DFT results

Task: estimate the DFT (r2SCAN) result for OSi<sub>3</sub>Ti<sub>5</sub> in P6<sub>3</sub>/mcm.
Answer: enthalpy of formation -1.31 eV per atom

Q: What does DFT (r2SCAN) give for LiMgHg2 in Fm-3m?
A: The enthalpy of formation is -0.31 eV per atom.

Q: What does DFT (r2SCAN) give for Br<sub>4</sub>Hg<sub>2</sub>O<sub>5</sub>Sb<sub>4</sub> in C2?
A: The enthalpy of formation is -1.05 eV per atom.

Q: What does HSE06+D3 give for Cl<sub>6</sub>HfHg<sub>2</sub> in P-1?
A: The enthalpy of formation is -1.43 eV per atom.